First-principles data

| formula | system | theory | remark | principal ⁸⁹Y hyperfine value (smallest in size) [MHz] | principal ⁸⁹Y hyperfine value (middle in size) [MHz] | principal ⁸⁹Y hyperfine value (largest in size) [MHz] |
|---|---|---|---|---|---|---|
| w-AlN | H(i)–Y(Al) complex, charge 0, spin 1/2, about Cs symmetry, nucleus: Y with 1 H at 2.15 Å and 5 N at 2.16 to 2.90 Å, part of the defect, 2.15 Å from the atom with the most spin | hybrid DFT (HSE06) | this charge is never the stable one; the isotropic part lacks core polarization | -7.23 | 11.6 | 11.7 |
| C-type Y2O3 | H(i)–Hf(Y) complex, charge -1, spin 1/2, on the Y site with 6 O at a mean 2.28 Å, about C1 symmetry, nucleus: Y with 6 O at 2.25 to 2.38 Å, 3.8 Å from the atom with the most spin | hybrid DFT (HSE06) | hardly checked against measurements for such a metal; the orbital term is left out, and may be large; the isotropic part lacks core polarization | -27.9 | -29.1 | -38.6 |